Simulation summary

DFT-PBEsol gives MnMgSc4 [No. 216] a bulk modulus B of 62 GPa.
DFT-r2SCAN predicts that SnGeC [No. 12] has a ρ_calc of 4.99 g/cm³, an energy above the convex hull of competing phases of 72 meV/atom, a cohesive energy (E_coh) of 4.85 eV per atom and a N(EF) of 0.03 per eV per atom.
DFT-r2SCAN gives Ir3WSi4 [No. 8] a ρ_calc of 12.62 g/cm³, an energy above the convex hull of competing phases of 84 meV/atom, a cohesive energy (E_coh) of 6.54 eV per atom and a N(EF) of 0.39 per eV per atom.
DFT-r2SCAN gives the (011) surface of WSi2 [Pnma] a WF of 4.90 eV. In the lab, WSi2 (I4/mmm) shows a work function of 4.62 eV.
DFT-r2SCAN predicts that HfCa4As4 [No. 19] has a formation energy of -1.33 eV per atom.
DFT-r2SCAN predicts that GaBiO3 [No. 148] has a formation energy of -1.64 eV per atom.
DFT-r2SCAN gives SnSr4O5 [No. 8] a formation energy of -2.66 eV per atom.
DFT-r2SCAN predicts that PdIrMn2 [No. 139] has a V/N of 14.2 Å³/atom.
DFT-r2SCAN gives MoB2O6 [No. 3] a magnetic moment of 0.00 Bohr magnetons per atom.
DFT-HSE06 predicts that As5F3 [No. 147] has a calculated minimum direct band gap of 2.52 eV.
DFT-r2SCAN predicts that the (101) facet of LiRb3Ge2Si2 [No. 62] (remark: may be polar) has an E_surf of 0.31 J m-2.
r2SCAN+rVV10 gives Sc2Ge2Te5 [C2/m] a V/N of 28.8 Å³/atom.
DFT-PBEsol gives the (11-21) facet of CoSc6Sb2 [No. 189] (NSP calculation) an E_surf of 1.26 J m-2.
DFT-r2SCAN gives lead diiodide (PbI2) [No. 225] a formation energy of -0.64 eV per atom. In experiments on PbI2 (CdI2 type, P-3m1), the formation enthalpy is -175 kJ/mol, or -0.605 eV/atom.
G0W0 from HSE06 with spin-orbit coupling predicts that Sb4Te3 [No. 166] (start: HSE06) has a classification margin from one-shot GW of 0.75 eV, an E_inv (G0W0, negative for inverted bands) of -0.75 eV and a lasting inversion energy E_inv at the G_0W_0 level of -0.75 eV.
r2SCAN+U predicts that cubic perovskite CuLaO3 has a maximum on-site magnetic moment of 0.77 Bohr magnetons, a μ0M of 0.00 T and a lowest energy among non-FM spin configurations, referenced to FM of -137 meV per magnetic atom.